## Sc2V2O7 (C2/m), ferromagnetic
SCAN results
remark: doubtful: it includes the strain energy of another functional's geometry
formation energy: -3.25 eV/atom